Formula; Symmetry; Method; Volume [Å3/atom]
Cd5ZnSe5Te; P3, no. 143; r²SCAN; 28.7